Calculated properties

Sc8S4AsSe7 (No. 5), close dopant pair / r2SCAN+SOC (remark: doubtful: it includes the strain energy of another functional's geometry) / pair interaction energy (negative = attractive) -1.177 eV
palmierite-type strontium orthovanadate, vanadium-site Al (Al_V), x_Al = 12.5% / DD-r2SCANH / total spin magnetic moment of the cell 2 μ_B
Fe3Al (Fm-3m), Sc substituting for Fe (next to 4 Al and 4 Fe), 1 in 24 / DFT-r2SCAN (remark: doubtful) / ΔE_sub 0.42 eV
BiCo2F9 (No. 150), F-site O (O_F) (next to 1 Co), 1 of 27 replaced / DFT-r2SCAN (remark: not the ground state; doubtful: the cells may differ in a second way, such as a distortion that only some of them made, so their differences needn't come from the stated change) / electronic DOS in a window of about ±0.4 eV centered on the Fermi energy 0.068 states/eV per atom / spin polarization near the Fermi level -75.98 %
Y2Lu2As2SbBi (No. 10) / BEEF-vdW (remark: doubtful: it includes the strain energy of another functional's geometry) / E_f -1.14 eV/atom
ordered Ba0.5Sr0.5SnO2 (No. 25) / DFT-HSE06 / energy of mixing ΔE_mix (reference states: SrSnO2 and BaSnO2, both in space group Pmmn) 14.24 meV/atom
Co2Pd3Ni (No. 156) / PET-OMat-S (machine-learned potential) / c44 42.23 GPa / Poisson's ratio (Voigt–Reuss–Hill average) 0.354 / aggregate compressional wave velocity V_P 4.951 km/s / transverse wave speed c_T in a polycrystalline solid 2.356 km/s / Debye temperature derived from elastic moduli 333.4 K
plutonium tribromide (No. 63), nanosheet, 1 ML / rVV10 (remark: doubtful) / workfunction 5.73 eV
Hf4AlC2Se (P-6m2), Br substituting for Se, 1 in 4 / DFT-r2SCAN / electronic DOS in a window of about ±0.4 eV centered on the Fermi energy 0.243 states/eV per atom
TaRhNiCu (No. 119), Rh-site Ru (Ru_Rh), x_Ru = 20% / DFT-HSE06 / electronic DOS in a window of about ±0.4 eV centered on the Fermi energy 0.372 states/eV per atom
RhNiCuZn (F-43m), (110) surface, 10.2 Å film / vdW-DF-cx (remark: doubtful: it includes the strain energy of another functional's geometry) / surface energy 2.31 J/m2
Ti2VMo2(0001) slab (No. 166), film thickness 13.5 Å / DFT-r2SCAN / workfunction 3.53 eV
MgLa2NbO6 (No. 148), O-site N (N_O), 1 of 18 replaced / DFT-PBEsol / ΔE_sub 2.13 eV
ordered Hg0.5Zn0.5S0.5Te0.5 (No. 24), neutral Hg vacancy (V_Hg), 32 atoms per supercell, pure elements as reference / r2SCAN+SOC (remark: doubtful: it includes the strain energy of another functional's geometry) / energy of formation 1.45 eV
RhPd5 (P4/mmm), (101) surface, 10.6 Å film / DFT-r2SCAN / calculated VBM–CBM gap 0.00 eV
La2CuZnSi2 (No. 187), neutral Si vacancy (V_Si) (next to 3 Zn), 24-atom supercell / optB88-vdW / electronic DOS in a window of about ±0.4 eV centered on the Fermi energy 0.759 states/eV per atom
ZnSn2 (No. 140), Zn-site Mg (Mg_Zn), 1 of 8 replaced / DFT-PBEsol / ΔE_sub -0.29 eV
Mg2Co2Ge (No. 12), Ge-site As (As_Ge), 1 of 6 replaced / AM05 (remark: doubtful) / total spin magnetic moment of the cell 0.108 μ_B / maximum spin magnetic moment on a single atom 0.013 μ_B
ordered Si0.5Sn0.5 (No. 10), neutral Sn interstitial (Sn_i), 24-atom host supercell, Sn-rich regime / DFT-HSE06 (remark: doubtful: it includes the strain energy of another functional's geometry) / energy of formation 3.38 eV
RhNi3Cu3 (No. 8) / DFT-r2SCAN / calculated VBM–CBM gap 0.00 eV
IrCo2(11-20) slab (No. 187), film thickness 3.9 Å / DFT-r2SCAN (remark: not the ground state; doubtful) / workfunction 4.73 eV
VMo4(010) slab (No. 12), film thickness 8.7 Å / HSEsol+SOC / workfunction 4.63 eV
Fe2Pd3Ni7 (Cmmm) / DFT-r2SCAN / net spin moment 1.07 Bohr magnetons per atom
HfRh2Al5 (No. 139) / DFT-HSE06 / electronic DOS in a window of about ±0.2 eV centered on the Fermi energy 0.360 states/eV per atom
MnFeNi2 (R3m) / SevenNet-l3i5 (machine-learned potential) / c44 73.21 GPa / Poisson's ratio (Voigt–Reuss–Hill average) 0.373 / aggregate compressional wave velocity V_P 7.168 km/s / transverse wave speed c_T in a polycrystalline solid 3.225 km/s / Debye temperature derived from elastic moduli 491.2 K
In3Ga3AlAs7 (No. 1), neutral Al on the As site (Al_As) (site 5 of 7), 28 atoms per supercell, pure elements as reference / DFT-r2SCAN / energy of formation 2.71 eV
BeZnTe2(010) slab (No. 33), film thickness 16.5 Å / DFT-PBEsol / valence band maximum below the vacuum level 5.19 eV
Ba2LaNbO6 (C2/m), Te substituting for Nb, 1 in 4 / r2SCAN+D3(BJ)-ATM / total spin magnetic moment of the cell 1 μ_B / maximum spin magnetic moment on a single atom 0.179 μ_B
Pt2Cu(001) slab (No. 139), film thickness 16.7 Å / r2SCAN+SOC / electronic DOS in a window of about ±0.2 eV centered on the Fermi energy 1.140 states/eV per atom
Ba2Cu2BiS5(010) slab (No. 12), film thickness 4.0 Å / r2SCAN+D3(BJ)-ATM / surface energy 0.53 J/m2
CsNa2TaSeS3 (Cm) / mTASK / average electron effective mass 1.47 m_e
RuAsS (No. 4) / WC (remark: doubtful: it includes the strain energy of another functional's geometry) / E_f -0.58 eV/atom